Calculated properties

formula	space group	method	result
CsAgAl2Br8	P-3	r2SCAN+rVV10	number of 5p electrons per cesium atom in filled states 6.0; occupied Cs 5p band center relative to the valence band maximum -6.99 eV; number of 4d electrons per silver atom in filled states 9.9; occupied Ag 4d band center relative to the valence band maximum -1.79 eV; number of 3p electrons per aluminum atom in filled states 1.6; number of 4p electrons per bromine atom in filled states 5.4
C<sub>12</sub>H<sub>13</sub>FO<sub>4</sub>	P2<sub>1</sub>, no. 4	r2SCAN+rVV10	number of 2p electrons per carbon atom in filled states 2.7; occupied C 2p band center relative to the valence band maximum -4.70 eV; number of 1s electrons per hydrogen atom in filled states 0.7; occupied H 1s band center relative to the valence band maximum -5.10 eV; number of 2p electrons per oxygen atom in filled states 4.6; occupied O 2p band center relative to the valence band maximum -3.47 eV
KAsO<sub>3</sub> (potassium metaarsenate)	Pbcn, no. 60	r2SCAN	number of 2p electrons per oxygen atom in filled states 5.0; occupied O 2p band center relative to the valence band maximum -1.91 eV
MgRuPtGa	Pmmm	r2SCAN	number of 4p electrons per gallium atom in filled states 2.4; centre of gravity of the occupied Ga 4p states with respect to the Fermi energy -3.67 eV
Cr(BF4)F	C2/c	r2SCAN+U	number of 3d electrons per chromium atom in filled states 4.3; occupied Cr 3d band center relative to the valence band maximum -1.38 eV; number of 2p electrons per boron atom in filled states 0.8; occupied B 2p band center relative to the valence band maximum -9.18 eV; number of 2p electrons per fluorine atom in filled states 5.6; occupied F 2p band center relative to the valence band maximum -6.57 eV
La2 Mg1 O1 Zr1	P4/mmm, no. 123	r2SCAN	number of 5d electrons per lanthanum atom in filled states 2.5; centre of gravity of the occupied La 5d states with respect to the Fermi energy -1.29 eV; number of 4f electrons per lanthanum atom in filled states 0.1; centre of gravity of the occupied La 4f states with respect to the Fermi energy -1.41 eV; number of 4d electrons per zirconium atom in filled states 2.7; centre of gravity of the occupied Zr 4d states with respect to the Fermi energy -1.59 eV
Au1 Pd4 Pt1	P4/mmm, no. 123	r2SCAN	number of 4d electrons per palladium atom in filled states 9.3; centre of gravity of the occupied Pd 4d states with respect to the Fermi energy -2.48 eV; number of 5d electrons per platinum atom in filled states 8.9; centre of gravity of the occupied Pt 5d states with respect to the Fermi energy -3.17 eV; number of 5d electrons per gold atom in filled states 9.7; centre of gravity of the occupied Au 5d states with respect to the Fermi energy -4.06 eV
Al1 Ga2 Rh4 Y1	R-3m, no. 166	r2SCAN	number of 4p electrons per gallium atom in filled states 2.1; centre of gravity of the occupied Ga 4p states with respect to the Fermi energy -3.84 eV; number of 3p electrons per aluminum atom in filled states 2.0; centre of gravity of the occupied Al 3p states with respect to the Fermi energy -4.42 eV
Ca2 Ga1 Ni4 P3	P-4m2, no. 115	r2SCAN	number of 3d electrons per nickel atom in filled states 8.9; centre of gravity of the occupied Ni 3d states with respect to the Fermi energy -2.25 eV; number of 4s electrons per gallium atom in filled states 1.3; centre of gravity of the occupied Ga 4s states with respect to the Fermi energy -6.92 eV; number of 4p electrons per gallium atom in filled states 2.5; number of 3p electrons per phosphorus atom in filled states 4.1
Ag4 Ni1 Y5	P4/mmm, no. 123	r2SCAN	number of 4d electrons per yttrium atom in filled states 2.2; centre of gravity of the occupied Y 4d states with respect to the Fermi energy -1.89 eV; number of 3d electrons per nickel atom in filled states 8.9; centre of gravity of the occupied Ni 3d states with respect to the Fermi energy -1.68 eV; number of 4d electrons per silver atom in filled states 9.7; centre of gravity of the occupied Ag 4d states with respect to the Fermi energy -5.26 eV
RaMn(AsO4)2	C2/m	r2SCAN+U	number of 2p electrons per oxygen atom in filled states 5.0; occupied O 2p band center relative to the valence band maximum -2.42 eV
Ir1 Ni1 Rh2	Pmmm, no. 47	r2SCAN	number of 3d electrons per nickel atom in filled states 8.7; centre of gravity of the occupied Ni 3d states with respect to the Fermi energy -2.09 eV; number of 4d electrons per rhodium atom in filled states 8.2; centre of gravity of the occupied Rh 4d states with respect to the Fermi energy -3.24 eV; number of 5d electrons per iridium atom in filled states 7.8; centre of gravity of the occupied Ir 5d states with respect to the Fermi energy -3.85 eV